Simulation summary

Crystal	Symmetry	System	Functional	Remark	Calculated band gap [eV]
NaH3N3C3O3Cl	R3m, rhombohedral	-2.25% biaxial strain in (0001), no Poisson relaxation	GW (G0W0 from HSE06)	doubtful: the step to a band edge, which was taken from another method's bands, may not hold here	8.9